{"formula": "monoclinic HfO2", "sg": "P2_1/c", "case": "(0 0 1) slab, 10.4 Å slab", "xc": "PBE", "remark": "doubtful: the cells may differ in a second way, such as a distortion that only some of them made, so their differences needn't come from the stated change", "IP [eV]": 6.96}
{"formula": "MoSSe", "sg": "P-6m2", "case": "Sb_Se defect, 1 out of 8", "xc": "PBE+D3(BJ)", "lattice parameter a [angstrom]": 3.207, "c lattice constant [angstrom]": 12.55, "mean distance between the dopant and its 3 nearest neighbours [angstrom]": 2.766, "relative variation of the volume per atom [%]": 1.047}
{"formula": "Bi3SbTe6", "sg": "Cm", "case": "Br_Te defect (site 3 of 6), 1 out of 18", "xc": "LDA", "remark": "doubtful: it includes the strain energy of another functional's geometry", "substitutional energy [eV]": -0.63}
{"formula": "Hg2STe", "sg": "P-4m2", "case": "neutral Te_Hg defect, 32-atom supercell at -0.5% (001) epitaxial strain", "xc": "PBE", "mean radial displacement of the defect's first coordination shell (positive outward) [angstrom]": 0.044, "displacement d_max of the most displaced host atom [angstrom]": 0.385}
{"formula": "MgCdO2", "sg": "P4/mmm", "xc": "PBE", "calculated electronic band gap [eV]": 0.41}
{"formula": "PtNiSi2", "sg": "Pmn2_1", "case": "Al_Ni defect, 1 out of 8", "xc": "PET-OMat-S (machine-learned potential)", "substitutional energy [eV]": 1.40}
{"formula": "Li8BC7", "sg": "Fmm2", "case": "dopants on nearby sites", "xc": "LDA", "cell spin magnetic moment [Bohr magnetons]": 2, "highest spin magnetic moment among all atomic sites [Bohr magnetons]": 0.183}
{"formula": "Li7Pb2", "sg": "Cmmm", "xc": "r2SCAN", "density of states N(E) averaged over approximately E_F ± 0.4 eV [states/eV per atom]": 0.170}
{"formula": "HfZrGeSiO8", "sg": "I-4", "xc": "PBEsol", "enthalpy of formation [eV atom⁻¹]": -2.97}
{"formula": "CoCu", "sg": "P-6m2", "case": "(11-20) slab, 3.7 Å slab", "xc": "SevenNet-0 (machine-learned potential)", "surface energy γ [J m-2]": 2.01}
{"formula": "CoNiCu", "sg": "P3m1", "case": "(11-20) surface, 3.7 Å film", "xc": "r2SCAN", "magnetic moment per atom [μ_B/atom]": 0.92}
{"formula": "In3Al2GaN6", "sg": "Cm", "xc": "PET-MAD-S 1.6+D3(BJ) (machine-learned potential)", "atomic volume [Å³/atom]": 12.9}